{"compound": "fcc Cu Σ13 (510)[001] symmetric tilt GB with Ru at the boundary", "system": "substitutional at Cu site, 3.07 solute atoms/nm²", "method": "LDA", "remark": "the functionals differ on the solute's moment", "magnetic moment of the Ru solute [μB]": 0.00}